When the aq. reaction producing SiF3(NH2) + Si(OH)4 from NH3 + Si(OH)3(OSiF3) (un-ionized molecules at 1 M in pure water, without explicit solvation) is calculated with r²SCAN-D4/SMD//B3LYP-D4 (remark: checked against only a few measurements), the ΔG of reaction (25 °C) is 33.7 kJ/mol. When the aq. reaction producing CH3COOH + GeH2(OH)(SiH3) from CH3C(O)OOH + SiH3(GeH3) (un-ionized molecules at 1 M in pure water, without explicit solvation) is calculated with DLPNO-CCSD(T)/CBS//B3LYP-D4 plus ωB97M-V/SMD solvation (remark: checked against only a few measurements), the ΔG of reaction (25 °C) is -361.1 kJ/mol. We ran PBE0-D3(BJ)/SMD//B3LYP-D4 on the aqueous reaction H2O2 + [Si(OH)3(OAl(OH)3)]⁻ → [Al(OH)3(OOH)]⁻ + Si(OH)4 (un-ionized molecules at 1 M in pure water, without explicit solvation) (remark: checked against only a few measurements) and found that its ΔG of reaction (25 °C) is 31.7 kJ/mol. When the aqueous reaction HF + Ge(OH)3(OGeF3) → GeF4 + Ge(OH)4 (undissociated molecules at 1 mol/L in pure water, no explicit solvent) is calculated with ωB97M-V/C-PCM//B3LYP-D4 (remark: checked against only a few measurements), the ΔG of reaction (25 °C) is -0.6 kJ/mol.